Calculations on Mg on the Ru site at the coincidence interface between RuAl(110) and O-terminated α-quartz SiO₂(0001) (one solute atom per 1.26 nm², matched at 10:6 surface cells, rotated by 0°, SiO2 strained by 1.1% and -1%) with DFT (r2SCAN) (remark: this method missed its lab check; an idealized interface, with no sites tried inside the SiO2; the partner has distorted; may not be fully relaxed; the host has moments that may be an artifact; the interface was relaxed in a higher electronic state; the conductor would break within itself first; the fracture surfaces are metastable; the bare oxygen-rich face may have a lower form) yield a Rice-Wang strengthening energy per solute atom (positive = strengthening, negative = embrittling), solute remaining on the RuAl surface of 1.63 eV and a segregation-induced change in W_sep per unit area (solute staying on the RuAl fracture surface) of 0.21 J/m2.